Calculated properties

Within DFT-r2SCAN, an O atom (bonded to 2 In and 2 Zn; to 2 In and 1 Zn without the defect; 2.80 Å from the defect) at interstitial H (charge -1; as a hydroxyl; nearest metals Zn at 2.6 Å, In at 2.6 Å, In at 2.7 Å, Ga at 3.0 Å and In at 3.4 Å) in InGaZnO4 (amorphous, quench rate = 270 K/ps) (remark: such values missed their lab check; a learned potential made the glass; metals trap two of the electrons, and in HSE06 such forms are almost never as stable as charge +1) is found to have a quadrupole coupling C_Q of ¹⁷O of 4.26 MHz and a field-gradient asymmetry η of 0.83.